Simulation summary

Crystal	Case	Functional	Remark	Effective U for charge state -1 [eV]
C vacancy near the interface of SiO2 on the polar faces of 4H-SiC (model 3)	C-terminated (000-1) 4H-SiC/SiO2 interface 2, site 3.2 Å from it on the 4H-SiC side, bonded to 4 Si	HISS	one site in one model; includes a wider rearrangement of the stack; the carrier is trapped on other atoms nearby; involves a charge that breaks a bond of the interface's own; the same calculation in HSE06 missed its lab check	-0.46